First-principles data

HfZrO4 (P21/c) was studied in DFT (PBEsol), where its total energy with respect to the Pc structure equals 47.07 meV atom⁻¹.